## orthogersdorffite (nickel arsenic sulfide), (100) surface, 8.4-Å-thick slab
DFT (r2SCAN) results
D(E) averaged from about 0.2 eV below to about 0.2 eV above EF: 0.450 states/eV per atom